The reaction O-Sb(NMe2)2* + H2O → O-Sb(NMe2)(OH)* + HNMe2 (co-reactant's ligand exchange; following O-H* + Sb(NMe2)3 → O-Sb(NMe2)2* + HNMe2; the grafted Sb is bonded to one O of the surface) on α-cristobalite SiO2(101) with 4.9 Q3 silanols (single Si-OH) per nm² (surface cell area 1.63 nm²) was studied in HSE06-D3(BJ)//r²SCAN+rVV10 (remark: r2SCAN+rVV10 missed its lab check on barriers; a higher saddle may lie on the way; the saddle covers only a later part of the step), where its activation barrier (from the adsorbed state) equals 0.48 eV and its transition-state energy (relative to the separated reactants) equals -0.19 eV.
Within r²SCAN+rVV10, the band of the skeletal bend at Si bonded to B and three Si (mixed with the torsion of BH2 bonded to B; motion of the slab's own bonds; one mode per cell) at the reacting site after the step Si-H* + B2H6 → Si-B2H5* + H2 on H–Si(100)(2×1) with one Si–H bond per dimer atom (1.2 nm² supercell) (remark: not checked against measurements; the product may have lower forms) is found to have an infrared intensity (per cell, field normal to the surface) of 0.1 km/mol.
Within r²SCAN on HSE06 geometries, vanadium (V, which isn't a vacancy) on B's site in BN in F-43m (charge -1, spin 3/2, about C3v symmetry, nucleus: B with 4 N at 1.50 to 1.59 Å, 2.57 Å from the atom with the most spin, mean of 3 alike) is found to have a net spin on the atom (in its Voronoi cell) of 0.019 electrons.
a Ni cluster with 4 atoms on θ-TaN(0001), the next N sites being fully occupied by NH (most stable structure located, not reacted with the substrate) was studied in GGA-PBEsol (remark: the same calculation in r2SCAN+rVV10 missed its lab check; rests on an intact structure that is metastable against reacting with the surface; the flat form may be barely stable, or a saddle; an idealized termination), where its energy to detach one atom as an isolated adatom equals -0.53 eV.
Within HSE06 hybrid DFT, an O vacancy near the interface of HfO2/SiO2 on Si(001) (1.8 Å into the amorphous HfO2 from interface 3, the second interface of SiO2 with HfO2, at a site bonded to 3 Hf) (remark: one site in one model; a lower structure may be missing; this method missed its lab check) is found to have an effective correlation energy U (charge +1) of 0.29 eV.
Ta_{i} in cubic BP (charge state +1, free-carrier scattering neglected, defect concentration 1 × 10²⁰ cm⁻³) was studied in PBEsol (partly with r²SCAN force constants) + T-matrix and Boltzmann transport (remark: the same calculation in r2SCAN missed its lab check on dopants that give free carriers; from a small supercell, whose images affect the defect strongly), where its lattice thermal conductivity at 300 K (with only the defect's force-constant change, as if it had no mass) equals 119 W/(m K).
Within RPBE on r²SCAN geometries, the recoil ejection of H from the surface of Si0.5Ge0.5(100)-(2×1), with one H on each dimer atom, then modified (added HF: 3.3 per nm²) (kick along the outward normal to the H atom, which has 1 H-Ge bond to the surface and lies 1.79 Å below the highest atom, 1.22 nm² cell at 0 K) (remark: not checked against measurements) is found to have a frozen-atom removal energy (to take neutral H far away with every atom frozen) of 2.97 eV.
the product complex of the gas-phase protolysis Mo((CH3)3CN)2(N(CH3)2)2 + CH3OH → Mo((CH3)3CN)2(N(CH3)2)(CH3O) + HN(CH3)2 (singlet) was studied in ωB97X-D3(BJ), where its entropy at 298 K and 1 bar relative to the separated reactants equals -188.4 J/(mol K) and its total Hirshfeld charge on the first reactant's atoms equals 0.14 e.
Within r2SCAN meta-GGA, Sn_{Al} in AuAl2 in Fm-3m (remark: not checked against measurements) is found to have a solution energy (against bulk Sn and bulk Al) of 0.81 eV.
Within PW6B95-D3(BJ)//ωB97X-D3(BJ), the vapor-phase ligand metathesis of WH2F4 with SiH4 giving WH3F3 and SiH3F (remark: not checked against measurements; a structure keeps a stray imaginary mode) is found to have an activation enthalpy at 298 K (from separated reactants, singlet path) of 15.7 kJ/mol.
the gas-phase dissociative electron attachment e⁻ + BMe2(acac) → BMe2 + acac⁻ (acac: acetylacetonato) was studied in B2GP-PLYP-D3(BJ)//ωB97X-D3(BJ) (remark: not checked against measurements), where its thermochemical threshold energy at 0 K equals 2.83 eV.
An O atom (bonded to 1 Ga and 3 Zn; to 1 Ga and 2 Zn without the defect; 3.81 Å from the defect) at an O vacancy with one H 4.0 Å away (charge -1; as H on metal; the missing O was bonded to 2 Ga and 2 Zn; the metals nearest to the vacant site are Ga at 1.3 Å, Zn at 1.8 Å, Zn at 2.1 Å, Zn at 3.2 Å and Zn at 3.4 Å) in amorphous gallium zinc oxide with an atomic Ga:Zn ratio of 1:1 was studied in r2SCAN meta-GGA (remark: not checked against measurements; a learned potential made the glass; metals trap two of the electrons; without the cell's charged background, about 0.2 eV higher per unit of positive charge; with the core hole its sign may differ), where its initial-state O 1s binding-energy shift (relative to its element's mean in the defect-free film) equals -0.31 eV and its initial-state O 1s binding-energy shift (relative to the same atom without the defect) equals 0.07 eV.